Calculated properties

Crystal & Space group & Theory & Band gap by r2SCAN with spin-orbit coupling [eV] \\
\hline
InGeTe & R-3m & r2SCAN with spin-orbit coupling & 0.04 \\
TaNiGe & Pnma, #62 & r2SCAN with spin-orbit coupling & 0.00 \\